Calculated properties

When ScBi3Se6(010) surface (P2_1/m, no. 11) (6.0 Å slab) is calculated with GGA-PBEsol, the electron affinity is 4.28 eV. We ran DFT-LDA on the (110) surface of KSrRhH6 (F-43m) (5.4 Å film) (remark: doubtful: it includes the strain energy of another functional's geometry) and found that its surface energy is 0.46 J/m2. We ran r²SCAN on the Cd_Ag defect in Sr2AgGa3Al4 (P-4m2, no. 115) (1 out of 4) and found that its lattice constant a is 4.372 Å, its lattice constant c is 11.16 Å, its mean distance from the doped site to its 4 nearest neighbours is 2.712 Å and its change in volume per atom is 0.615 %. When the (11-20) surface of KLi2AsBr6 (R-3) (10.0 Å film) is calculated with PET-OMAD-S (machine-learned potential), the surface energy is 0.16 J/m2. When a thin film exposing the (10-10) face of La3CoAl3Si2 (ca. 12 Å thick, in the ordered crystal's own setting) is calculated with GGA-PBEsol, the lattice constant a is 4.333 Å, the lattice constant b is 7.068 Å, the mean distance to the nearest neighbour is 2.709 Å and the height between the outermost atoms is 10.95 Å. We ran r²SCAN on the Cu_Y^{0} defect in Mg2Y2Cu (C2/c, no. 15) (30-atom supercell) and found that its density of states within about 0.4 eV of the Fermi level is 0.769 states/eV per atom. We ran optPBE-vdW on La6IrTe2 (P-62m, no. 189) and found that its formation energy is -0.93 eV/atom. We ran GGA-PBEsol on Ag substituting for Pd in ZrPd2Au (I4/mmm) (1 in 16) and found that its substitution energy is 1.06 eV. When the Cd_Sn defect in chalcopyrite zinc tin antimonide (1 out of 8) is calculated with r2SCAN+SOC (remark: doubtful: it includes the strain energy of another functional's geometry), the substitution energy is 0.49 eV. We ran optB86b-vdW on a neutral Pd vacancy (site 3 of 7) in Pd14CuBi (Amm2) (32-atom cell, from the pure elements) (remark: doubtful: it includes the strain energy of another functional's geometry) and found that its formation energy is 1.16 eV. We ran HSE on Ti2Ru5Al3(110) surface (P2/m, no. 10) (11.1 Å slab) and found that its work function is 3.72 eV. When the (100) surface of Mg2PtPd3 (Cmmm) (6.0 Å film) is calculated with r²SCAN, the mean distance to the nearest neighbour is 2.706 Å, the distance between the film's outermost nuclei is 4.082 Å and the shortest distance between two atoms is 2.673 Å. When the (100) surface of PtZn3 (I4/mmm) (9.5 Å film) is calculated with r²SCAN (remark: doubtful), the density of states within about 0.2 eV of the Fermi level is 0.236 states/eV per atom. We ran HSE on Al substituting for Ga in Ta4GaTe4Se4 (F-43m) (1 in 4) and found that its density of states within about 0.4 eV of the Fermi level is 0.520 states/eV per atom. We ran r²SCAN on CuCd2GaTeS3 (Cm) and found that its formation energy is -0.63 eV/atom. We ran r2SCAN+SOC on the (111) surface of cubic Ca2Sn (Fm-3m) (8.6 Å film) (remark: doubtful: it includes the strain energy of another functional's geometry) and found that its surface energy is 0.50 J/m2.